Calculated properties

compound & system & method & shortest interfacial In-W bond, adsorbate In to substrate W [Å] \\
\hline
In(CH3)3 on bare W(110) & coverage 0.88 per nm², reacted: split into InCH3 (on W) and 2 × CH3 (on W), 2 In-C bonds opened & rev-vdW-DF2 & 2.81 \\